First-principles data

HSE06 gives β-diniobium carbide in P-31m a density of states within about 0.4 eV of the Fermi level of 0.340 states/eV per atom.